First-principles data

orthorhombic BaAu$_{2}$GaAl [Cmme, no. 67] by HSE06 => density of electronic states g(E) within roughly 0.4 eV on either side of the Fermi level 0.472 states/eV per atom
Cs2MoF6 [P-3m1], K substituting for Cs, 1 in 6 by PBEsol => density of electronic states g(E) within roughly 0.4 eV on either side of the Fermi level 0.462 states/eV per atom, spin polarization P close to the Fermi level 100 %, total magnetic moment per cell 6 Bohr magnetons, max. atomic spin moment m$_{s}$ 1.216 Bohr magnetons
Mg4SnSiO8 [P3m1], neutral Li interstitial, 42-atom cell, from the pure elements by HSE06 (remark: doubtful: it includes the strain energy of another functional's geometry) => E$_{form}$ -0.17 eV
tetragonal Mg$_{3}$La$_{4}$Zn [P4/mmm, no. 123], V$_{\mathrm{Zn}}^{×}$ defect, 32-atom cell by HSE06 => density of electronic states g(E) within roughly 0.4 eV on either side of the Fermi level 0.829 states/eV per atom
tetragonal Fe$_{6}$Pt$_{2}$PdNi [P4mm, no. 99] by MACE-MPA-0 (machine-learned potential) => formation energy -0.08 eV per atom
tetragonal Sc$_{4}$In$_{2}$O [I4/mmm, no. 139], (001) facet, 7.5 Å film by WC => density of electronic states g(E) within roughly 0.2 eV on either side of the Fermi level 0.598 states/eV per atom
orthorhombic Zr$_{2}$InN [Cmcm, no. 63] by HSEsol => density of electronic states g(E) within roughly 0.2 eV on either side of the Fermi level 0.441 states/eV per atom
Cd2ZnSeTe2 [I-4m2], (100) surface, 8.8 Å film by rVV10 => calculated bandgap 1.14 eV
chalcopyrite BeCN$_{2}$ by SG4 => direction-averaged hole mass m$_{h}$ (harmonic mean) 0.582 m0
tetragonal Ti$_{4}$VN$_{4}$ [I4/m, no. 87], (001) facet, 6.3 Å film by vdW-DF-C09 => density of electronic states g(E) within roughly 0.2 eV on either side of the Fermi level 0.591 states/eV per atom, spin polarization P close to the Fermi level 8.94 %, max. atomic spin moment m$_{s}$ 0.692 Bohr magnetons
monoclinic KV$_{5}$S$_{8}$ [C2/m, no. 12], v$_{\mathrm{S}}^{×}$ defect (site 1 of 4), 28-atom cell by HSE06 (remark: doubtful: the average over energy may be far from the value at the Fermi level itself, and can even change the other way) => density of electronic states g(E) within roughly 0.4 eV on either side of the Fermi level 0.024 states/eV per atom, spin polarization P close to the Fermi level 95.79 %
trigonal Pt$_{7}$Zn$_{2}$ [P-31m, no. 162] by HSE06 => c$_{33}$ 353.9 GPa, c$_{44}$ 56.14 GPa, largest normal-mode wavenumber at the simulation cell's Brillouin-zone center 204.9 1/cm, Voigt-Reuss-Hill Poisson ratio ν$_{VRH}$ 0.359, aggregate compressional wave velocity V$_{P}$ 4.247 km/s, isotropic aggregate V$_{S}$ 1.989 km/s
hexagonal Sc$_{2}$CoAl$_{3}$ [P6$_{3}$/mmc, no. 194], Ni$_{\mathrm{Co}}$ defect, 16.7% Ni by r²SCAN => density of electronic states g(E) within roughly 0.4 eV on either side of the Fermi level 0.662 states/eV per atom
GaAl2BAs4 [Pmm2], neutral B-on-Ga antisite, 64-atom cell by LDA => calculated widest gap in the density of states around E$_{F}$ 0.626 eV, calculated HOMO-LUMO gap 0.626 eV
monoclinic Hf$_{2}$NiP [P2$_{1}$/m, no. 11], (010) facet, 3.6 Å film by MS0 => calculated bandgap 0.00 eV
Nb5Se4 [I4/m], (001) surface, 3.4 Å film by PBEsol => workfunction 3.95 eV
tetragonal ZrO$_{2}$, W$_{\mathrm{Zr}}$ defect, 1 in 8 by PBEsol => calculated widest gap in the density of states around E$_{F}$ 2.868 eV, calculated HOMO-LUMO gap 0.653 eV; vs expt.: undoped ZrO2 (tetragonal, P42/nmc): band gap = 5.8 eV
monoclinic RbGeF$_{2}$Cl [P2$_{1}$/m, no. 11], Br$_{\mathrm{Cl}}$ defect, 1 in 6 by r2SCAN+D3(BJ)-ATM => ΔE$_{sub}$ 0.39 eV
orthorhombic AuAg$_{4}$Ga [Amm2, no. 38], Al$_{\mathrm{Ga}}$ defect, 1 in 6 by r²SCAN => density of electronic states g(E) within roughly 0.4 eV on either side of the Fermi level 0.254 states/eV per atom
orthorhombic SrBi$_{2}$S$_{4}$ [Cmcm, no. 63], As$_{\mathrm{S}}$ defect (next to 4 Bi), 12.5% As by PBEsol+SOC => total magnetic moment per cell 0.946 Bohr magnetons, max. atomic spin moment m$_{s}$ 0.314 Bohr magnetons, maximum absolute site-resolved orbital moment m$_{orb}$ 0.011 Bohr magnetons
rhombohedral CoNi$_{2}$Zn [R-3m, no. 166], (11-20) facet, 6.3 Å film by r²SCAN => workfunction 4.19 eV
tetragonal Ta$_{3}$Nb$_{4}$Rh [P4/mmm, no. 123], (110) facet, 9.2 Å film by PET-OMat-S (machine-learned potential) => surface energy γ 2.11 J/m^2
orthorhombic W$_{2}$Si$_{3}$Ge [Amm2, no. 38], (010) facet, 6.9 Å film by r²SCAN (remark: doubtful) => density of electronic states g(E) within roughly 0.2 eV on either side of the Fermi level 0.584 states/eV per atom
CoPt5 [P-62m], (10-10) surface, 8.2 Å film by WC => calculated bandgap 0.00 eV